Calculated properties

formula & symmetry & method & total magnetic moment per atom [μB/atom] \\
\hline
tetragonal UCuPO & P4/nmm, no. 129 & DFT-r2SCAN & 0.00 \\
CuNiRhF6 & P42nm & r²SCAN+U & 0.22 \\
SrLaVO4 & I4mm & r²SCAN+U & 0.00 \\
monoclinic BaNi(SO4)2 & C2/m, no. 12 & r²SCAN+U & 0.00 \\
rhombohedral La2MgCoO6 & R-3, no. 148 & r²SCAN+U & 0.00 \\
tetragonal PtVO4 & I4_1md, no. 109 & DFT-r2SCAN & 0.00 \\
triclinic TlCaCo2Cl8 & P-1, no. 2 & r²SCAN+U+rVV10 & 0.00 \\
monoclinic Sr2BiFeO6 & P2_1/c, no. 14 & r²SCAN+U & 0.00 \\